Simulation summary

r2SCAN predicts that the In4ZnHo5 (215) surface [P4/mmm] has a workfunction of 3.43 eV. r2SCAN gives the V5Ge3 (111) surface [I4/mcm] a workfunction of 4.32 eV.